crystal; symmetry; case; theory; remark; substitution energy [eV]
AuCu6Sn5; Pm; germanium incorporated on the tin sublattice (site 4 of 5), on 1 of 10 sublattice sites; r2SCAN; -; 0.38
H2Cu3O2F4; P21/c; sulfur incorporated on the oxygen sublattice, on 1 of 8 sublattice sites; MACE-MPA-0 (machine-learned potential); not the ground state; 2.55
Ti2Ni; Fd-3m; bismuth incorporated on the titanium sublattice (14-fold site), on 1 of 16 sublattice sites; optPBE-vdW; -; 0.30
SrCu3Si2; P63/mmc; arsenic incorporated on the silicon sublattice, on 1 of 12 sublattice sites; r2SCAN+rVV10; doubtful: it includes the strain energy of another functional's geometry; -0.47
ordered Ge0.75Si0.25; P3m1; arsenic incorporated on the silicon sublattice (site 1 of 4), on 1 of 12 sublattice sites; PET-OMat-S (machine-learned potential); -; 0.27
Rb2SnAs2; Ibam; phosphorus incorporated on the arsenic sublattice, on 1 of 12 sublattice sites; r2SCAN; -; 0.19
B2 CoFe; Pm-3m; Ir substituting for Co, 1 in 16; r2SCAN; -; 0.19
YMnPt6; P4/mmm; palladium incorporated on the platinum sublattice (next to 8 Pt and 4 Y), on 1 of 24 sublattice sites; PET-OMat-S (machine-learned potential); -; 0.12
PbZrO3; Imma; gold incorporated on the lead sublattice, on 1 of 8 sublattice sites; HSE06; doubtful: it includes the strain energy of another functional's geometry; 4.67
Ni6AuIn4Bi; P-6m2; tin incorporated on the indium sublattice (site 2 of 3), on 1 of 12 sublattice sites; BEEF-vdW; -; -0.14
Nb6RuIn; Pm-3; iridium incorporated on the ruthenium sublattice, on 1 of 4 sublattice sites; HSE06; -; -0.86
ZrAuZn2; F-43m; aluminum incorporated on the zinc sublattice (next to 4 Au and 4 Zn), on 1 of 16 sublattice sites; MACE-MPA-0 (machine-learned potential); -; -0.12
ordered Sr0.5Ca0.5AuSn; P-3m1; europium incorporated on the strontium sublattice, on 1 of 6 sublattice sites; HSE06; -; -0.04
RbCdCrCl6; P312; manganese incorporated on the chromium sublattice, on 1 of 6 sublattice sites; HSE06; -; 1.03
CaMn2SnO6; R3; In substituting for Sn, 1 in 4; r2SCAN+rVV10; -; 0.19
ordered GeSb2S1.5Te2.5; Cm; indium incorporated on the germanium sublattice (site 2 of 2), on 1 of 6 sublattice sites; rVV10; -; -0.11
Al2Ge2O7; P21/m; silicon incorporated on the germanium sublattice (site 1 of 2), on 1 of 8 sublattice sites; PBEsol; -; -3.14
Ni2Ag2In5Bi; P3m1; Pb substituting for In (6-fold site), 1 in 15; MS-PBEl; doubtful: it includes the strain energy of another functional's geometry; 0.58
Ba2LaTaO6; R-3; Y substituting for Ba, 1 in 8; LDA; doubtful: it includes the strain energy of another functional's geometry; 0.90
Pd3AuBi6Sb2; R-3; silver incorporated on the gold sublattice, on 1 of 4 sublattice sites; MACE-MPA-0 (machine-learned potential); -; 0.52
La5Ag; P4/mmm; copper incorporated on the silver sublattice, on 1 of 4 sublattice sites; r2SCAN; -; 0.36
MgPt4Zn3; I4/mmm; Cd substituting for Zn (next to 4 Mg and 8 Pt), 1 in 15; MS-B86bl; doubtful: it includes the strain energy of another functional's geometry; 0.68
La3LuO6; Pm; nitrogen incorporated on the oxygen sublattice (site 1 of 6), on 1 of 18 sublattice sites; HSE06; -; 5.54
Nb4W2C5; C2; nitrogen incorporated on the carbon sublattice (site 4 of 5), on 1 of 15 sublattice sites; PBEsol; -; -0.51